* Fe2O3 [Pna21], at 600 K: r2SCAN+U median free path (heat carriers) 11 nm, median speed (heat carriers) 3.2 km/s, median lifetime (heat carriers) 3.5 ps
* trisodium antimonate [P2/c], evaluated at temperature T = 300 K: DFT (r2SCAN) lattice thermal conductivity (a) 3.3 W/(m K), lattice thermal conductivity (b) 2.6 W/(m K), lattice thermal conductivity (c) 4.0 W/(m K)